Simulation summary

According to transition-state theory on rev-vdW-DF2//r2SCAN+rVV10, the reaction MoOF4 → MoOF3* + F* on clean (110) facet of Mo (10 Pa gas pressure, 1.12 nm² cell) (remark: this method missed its lab check on sticking probabilities; an upper limit; no saddle was found) has a log10(net TOF / s⁻¹) at 150 °C, without competing reactions of 4.3, a log10(net TOF / s⁻¹) at 250 °C, without competing reactions of 4.2, a log10(net TOF / s⁻¹) at 350 °C, without competing reactions of 4.2 and a log10(net TOF / s⁻¹) at 450 °C, without competing reactions of 4.2.
According to transition-state theory on optB88-vdW//r2SCAN+rVV10, the reaction Ru(dmbd)(CO)3 → C9H9O3Ru* + H* (by C-H scission; Ru(dmbd)(CO)3 = tricarbonyl(2,3-dimethylbutadiene)ruthenium) at a full inhibitor layer of aniline (bound by aniline → C6H6N* + ½ H2; 1.9 per nm²) on clean (0001) facet of Ru (10 Pa gas pressure, 1.57 nm² cell) (remark: not checked against measurements; an unconfirmed saddle; other bonds change too; with estimated vibrations) has a log10(net TOF / s⁻¹) at 150 °C, without competing reactions of 4.2, a log10(net TOF / s⁻¹) at 250 °C, without competing reactions of 4.1 and a log10(net TOF / s⁻¹) at 350 °C, without competing reactions of 4.1.
At the transition-state theory on rev-vdW-DF2//r2SCAN+rVV10 level, the reaction O-H* + SiMe2(nOct)(NMe2) → O-SiMe2(nOct)* + HNMe2 (SiMe2(nOct)(NMe2) = (dimethylamino)dimethyl(octyl)silane) on methylated amorphous SiO₂ with 2.8 × 10¹⁴ Si-CH₃/cm² and 1.4 × 10¹⁴ OH/cm² (SiOCH model) (10 Pa gas pressure, 2.90 nm² cell) (remark: this method missed its lab check on sticking probabilities; one patch of a glass that a learned potential made; the slab may have a lower form) shows a log10(net TOF / s⁻¹) at 150 °C, without competing reactions of -2.3, a log10(net TOF / s⁻¹) at 250 °C, without competing reactions of -2.9, a log10(net TOF / s⁻¹) at 350 °C, without competing reactions of -3.3 and a log10(net TOF / s⁻¹) at 450 °C, without competing reactions of -3.5.
According to transition-state theory on r2SCAN+rVV10, the reaction [C5H14NSi]* + Hf(NMe2)4 → NMe2* + [C5H14NSi]Hf(NMe2)3* (Hf(NMe2)4 = tetrakis(dimethylamido)hafnium) at a full inhibitor layer of (dimethylamino)trimethylsilane (bound by SiMe3(NMe2) → SiC5H14N* + ½ H2; 1.8 per nm²) on clean (111) facet of Pt (10 Pa gas pressure, 1.67 nm² cell) (remark: not checked against measurements; the product can fall back, so it assumes a further step that takes 1 s; with estimated vibrations) has a log10(net TOF / s⁻¹) at 150 °C, without competing reactions of -22.1, a log10(net TOF / s⁻¹) at 250 °C, without competing reactions of -21.4 and a log10(net TOF / s⁻¹) at 350 °C, without competing reactions of -20.8.
At the transition-state theory on optB88-vdW//r2SCAN+rVV10 level, the reaction Hf(NMe2)4 → HfC8H24N4(H)* (in which the surface's O-H bond parts, with what it took from the surface in brackets; Hf(NMe2)4 = tetrakis(dimethylamido)hafnium) at a full inhibitor layer of methanesulfonic acid (bound by MeSO3H + OH* → CH3SO3* + H2O; 4.2 per nm²), less one molecule per cell, on amorphous HfO₂ with 6.7 OH/nm² (10 Pa gas pressure, 1.19 nm² cell) (remark: not checked against measurements; one patch of a glass that a learned potential made; the product can fall back, so it assumes a further step that takes 1 s; the reference layer relaxed to a lower form; with estimated vibrations) shows a log10(net TOF / s⁻¹) at 150 °C, without competing reactions of -7.6, a log10(net TOF / s⁻¹) at 250 °C, without competing reactions of -10.1 and a log10(net TOF / s⁻¹) at 350 °C, without competing reactions of -11.8.
At the transition-state theory on r2SCAN+rVV10 level, the reaction [C2H5S]* + HfCp(NMe2)3 → NMe2* + [C2H5S]Hf(C5H5)(NMe2)2 (HfCp(NMe2)3 = (cyclopentadienyl)tris(dimethylamido)hafnium) at a full inhibitor layer of ethanethiol (bound by EtSH → C2H5S* + ½ H2; 6.1 per nm²), less one molecule per cell, on clean (111) facet of Cu (10 Pa gas pressure, 1.48 nm² cell) (remark: not checked against measurements; from a constrained structure, not a true saddle; the separated products may be too high; with estimated vibrations) shows a log10(net TOF / s⁻¹) at 150 °C, without competing reactions of -24.2, a log10(net TOF / s⁻¹) at 250 °C, without competing reactions of -20.0 and a log10(net TOF / s⁻¹) at 350 °C, without competing reactions of -17.2.
According to transition-state theory on r2SCAN+rVV10, the reaction O-H* + HfCl4 → O-HfCl3* + HCl at a full inhibitor layer of (dimethylamino)trimethylsilane (bound by SiMe3(NMe2) + H* → SiC3H9* + C2H7N; 3.4 per nm²) on amorphous InGaZnO₄ with 6.9 OH/nm² (10 Pa gas pressure, 1.16 nm² cell) (remark: not checked against measurements; a product has no bond to the surface, and might desorb; a surface atom is drawn up, over an unknown barrier; from a constrained structure, not a true saddle; one patch of a glass that a learned potential made; the slab has a lower form; the true top may be higher; with estimated vibrations) has a log10(net TOF / s⁻¹) at 150 °C, without competing reactions of -16.3, a log10(net TOF / s⁻¹) at 250 °C, without competing reactions of -13.5 and a log10(net TOF / s⁻¹) at 350 °C, without competing reactions of -11.7.
According to transition-state theory on rev-vdW-DF2//r2SCAN+rVV10, the reaction [C6H17NSi2]H* + Hf(NMe2)4 → [C6H17NSi2]Hf(NMe2)3* + HNMe2 (Hf(NMe2)4 = tetrakis(dimethylamido)hafnium) at a full inhibitor layer of hexamethyldisilazane (bound by SiMe3(NHSiMe3) → Si2C6H18N* + ½ H2; 2.0 per nm²) on bare W(110) (1.48 nm² cell, gas at 10 Pa) (remark: not checked against measurements; with estimated vibrations) has a log10(net TOF / s⁻¹) at 150 °C, without competing reactions of -9.1, a log10(net TOF / s⁻¹) at 250 °C, without competing reactions of -8.7 and a log10(net TOF / s⁻¹) at 350 °C, without competing reactions of -8.3.
At the transition-state theory on ωB97M-V//r2SCAN+rVV10 level, the reaction O-[C3H9Si]* + HfCl4 → O-HfCl3* + [C3H9Si]Cl at a full inhibitor layer of (dimethylamino)trimethylsilane (bound by SiMe3(NMe2) + H* → SiC3H9* + C2H7N; 3.4 per nm²) on amorphous TiO₂ with 4.1 OH/nm² (10 Pa gas pressure, 1.46 nm² cell) (remark: not checked against measurements; from a constrained structure, not a true saddle; includes a rearrangement of the surface; one patch of a glass that a learned potential made; the top may be a constrained point on the way into the layer; with estimated vibrations) shows a log10(net TOF / s⁻¹) at 150 °C, without competing reactions of -0.2, a log10(net TOF / s⁻¹) at 250 °C, without competing reactions of -0.3 and a log10(net TOF / s⁻¹) at 350 °C, without competing reactions of -0.3.
According to transition-state theory on r2SCAN+rVV10, the reaction [C4H9S]* + MoCl5 → Cl* + [C4H9S]MoCl4 at a full inhibitor layer of butanethiol (bound by BuSH + OH* → C4H9S* + H2O; 4.1 per nm²) on model native oxide of W: a-WO₃, 4.1 OH nm⁻² (10 Pa gas pressure, 1.46 nm² cell) (remark: not checked against measurements; a lower path may exist; a structure isn't fully relaxed; an unconfirmed saddle; one patch of a glass that a learned potential made; other bonds change too; with estimated vibrations) has a log10(net TOF / s⁻¹) at 250 °C, without competing reactions of -4.3, a log10(net TOF / s⁻¹) at 400 °C, without competing reactions of -3.4 and a log10(net TOF / s⁻¹) at 550 °C, without competing reactions of -2.8.
According to transition-state theory on HSE06-D3(BJ)//r2SCAN+rVV10, the reaction [C2H5S]* + MoCl5 → Cl* + [C2H5S]MoCl4 at a full inhibitor layer of ethanethiol (bound by EtSH + OH* → C2H5S* + H2O; 4.5 per nm²), less one molecule per cell, on amorphous Al₂O₃ with 7.2 OH/nm² (10 Pa gas pressure, 1.11 nm² cell) (remark: not checked against measurements; from a constrained structure, not a true saddle; one patch of a glass that a learned potential made; the slab has a lower form; with estimated vibrations) has a log10(net TOF / s⁻¹) at 250 °C, without competing reactions of 3.8, a log10(net TOF / s⁻¹) at 400 °C, without competing reactions of 3.2 and a log10(net TOF / s⁻¹) at 550 °C, without competing reactions of 2.4.
At the transition-state theory on rev-vdW-DF2//r2SCAN+rVV10 level, the reaction [C11H19O2]* + Ru(tmm)(CO)3 → [C11H19O2]Ru(tmm)(CO)2* + CO (Ru(tmm)(CO)3 = tricarbonyl(trimethylenemethane)ruthenium) at a full inhibitor layer of 2,2,6,6-tetramethyl-3,5-heptanedione (enol) (bound by Hthd + NH2* → C11H19O2* + NH3; 1.7 per nm²), less one molecule per cell, on amorphous Si₃N₄ with surface densities of 4.3 NH₂ and 4.3 NH per nm² (10 Pa gas pressure, 1.16 nm² cell) (remark: not checked against measurements; an unconfirmed saddle; its edge-sharing tetrahedra may be unusually reactive; one patch of a glass that a learned potential made; the reference layer relaxed to a lower form; the slab has a lower form; with estimated vibrations) shows a log10(net TOF / s⁻¹) at 150 °C, without competing reactions of -19.7, a log10(net TOF / s⁻¹) at 250 °C, without competing reactions of -16.0 and a log10(net TOF / s⁻¹) at 350 °C, without competing reactions of -13.4.
At the transition-state theory on r2SCAN+rVV10 level, the reaction [C6H13S]* + Ru(tmm)(CO)3 → [C6H13S]Ru(tmm)(CO)2* + CO (Ru(tmm)(CO)3 = tricarbonyl(trimethylenemethane)ruthenium) at a full inhibitor layer of hexanethiol (bound by HexSH → C6H13S* + ½ H2; 5.6 per nm²), less one molecule per cell, on bare TiN(100) (1.78 nm² cell, gas at 10 Pa) (remark: not checked against measurements; a higher saddle may lie on the way; an unconfirmed saddle; its electronic state is in doubt; other bonds change too; with estimated vibrations) shows a log10(net TOF / s⁻¹) at 150 °C, without competing reactions of -31.0, a log10(net TOF / s⁻¹) at 250 °C, without competing reactions of -25.6 and a log10(net TOF / s⁻¹) at 350 °C, without competing reactions of -21.8.
According to transition-state theory on r2SCAN+rVV10, the reaction [C6H5N]H* + CoCp2 → [C6H5N]Co(C5H5)* + CpH (CoCp2 = bis(cyclopentadienyl)cobalt) at a full inhibitor layer of aniline (bound by aniline → C6H6N* + ½ H2; 2.0 per nm²), less one molecule per cell, on bare Co(0001) (1.47 nm² cell, gas at 10 Pa) (remark: not checked against measurements; a structure isn't fully relaxed; from a constrained structure, not a true saddle; the final products' energy is unknown; with estimated vibrations) has a log10(net TOF / s⁻¹) at 150 °C, without competing reactions of -24.5, a log10(net TOF / s⁻¹) at 250 °C, without competing reactions of -20.1 and a log10(net TOF / s⁻¹) at 350 °C, without competing reactions of -17.1.
At the transition-state theory on optB88-vdW//r2SCAN+rVV10 level, the reaction N-H* + SiCl4 → N-SiCl3* + HCl on amorphous Si2N2O with 1.7 NH2, 3.4 OH and 3.4 NH per nm² (1.18 nm² cell, gas at 10 Pa) (remark: r2SCAN+rVV10 missed its lab check on sticking probabilities; its edge-sharing tetrahedra may be unusually reactive; one patch of a glass that a learned potential made; the adsorbed by-product has given its proton to another atom; the slab has a lower form) shows a log10(net TOF / s⁻¹) at 150 °C, without competing reactions of -1.5, a log10(net TOF / s⁻¹) at 250 °C, without competing reactions of -1.3, a log10(net TOF / s⁻¹) at 350 °C, without competing reactions of -1.2 and a log10(net TOF / s⁻¹) at 450 °C, without competing reactions of -1.2.
At the transition-state theory on optB88-vdW//r2SCAN+rVV10 level, the reaction O-H* + RuCp2 → O-Ru(C5H5)* + CpH (RuCp2 = bis(cyclopentadienyl)ruthenium) on Co native oxide surface model: wurtzite CoO(0001), 5.7 OH/nm², all bridging (10 Pa gas pressure, 1.40 nm² cell) (remark: r2SCAN+rVV10 missed its lab check on sticking probabilities; this method nearly closes the oxide's gap; with estimated vibrations) shows a log10(net TOF / s⁻¹) at 150 °C, without competing reactions of -9.6, a log10(net TOF / s⁻¹) at 250 °C, without competing reactions of -7.7, a log10(net TOF / s⁻¹) at 350 °C, without competing reactions of -6.4 and a log10(net TOF / s⁻¹) at 450 °C, without competing reactions of -5.4.
At the transition-state theory on ωB97M-V//r2SCAN+rVV10 level, the reaction Ru(tmm)(CO)3 → Ru(tmm)(CO)2* + CO (Ru(tmm)(CO)3 = tricarbonyl(trimethylenemethane)ruthenium) at a full inhibitor layer of (dimethylamino)trimethylsilane (bound by SiMe3(NMe2) + H* → SiC3H9* + C2H7N; 3.0 per nm²) on hydroxylated (1̄11) surface of monoclinic ZrO₂, with 4.5 bridging OH groups per nm² (10 Pa gas pressure, 1.33 nm² cell) (remark: not checked against measurements; from a constrained structure, not a true saddle; the final products' energy is unknown; with estimated vibrations) shows a log10(net TOF / s⁻¹) at 150 °C, without competing reactions of -39.5, a log10(net TOF / s⁻¹) at 250 °C, without competing reactions of -32.1 and a log10(net TOF / s⁻¹) at 350 °C, without competing reactions of -27.0.
At the transition-state theory on optB88-vdW//r2SCAN+rVV10 level, the reaction Si-H* + BuSH → Si-SBu* + H2 (BuSH = butanethiol) on Si(110) slab with one H adsorbed on each Si atom of the top layer (10 Pa gas pressure, 1.25 nm² cell) (remark: r2SCAN+rVV10 missed its lab check on sticking probabilities; with estimated vibrations) shows a log10(net TOF / s⁻¹) at 150 °C, without competing reactions of -15.6, a log10(net TOF / s⁻¹) at 250 °C, without competing reactions of -12.7, a log10(net TOF / s⁻¹) at 350 °C, without competing reactions of -10.7 and a log10(net TOF / s⁻¹) at 450 °C, without competing reactions of -9.3.